Computed values

Crystal & Space group & Method & Remark & Density of states within about 0.2 eV of the Fermi level [states/eV per atom] & Drude plasma energy (mean over directions) [eV] & Drude plasma energy (in the basal plane) [eV] & Drude plasma energy (along c) [eV] & Resistivity times mean free path, ρλ (mean over directions) [10⁻¹⁶ Ω m²] & Resistivity times mean free path, ρλ (in the basal plane) [10⁻¹⁶ Ω m²] \\
\hline
Ca1 Cu2 Sc1 Ta1 & I-4m2 & PBEsol & doubtful: two programs disagree under PBEsol & 1.298 & 2.215 & 2.333 & 1.958 & 19.59 & 18.96 \\